First-principles data

At the r2SCAN+rVV10 level, Al3Cu2Ni2 (I4mm, no. 107) (-2.4% biaxial strain in the (001) plane) shows an average DOS within approximately ±0.2 eV of the Fermi level of 0.305 states/eV per atom, a ΔE vs. the undeformed cell of 5.454 meV/atom and a half-trace of the in-plane stress tensor (compression negative) of -3.225 GPa.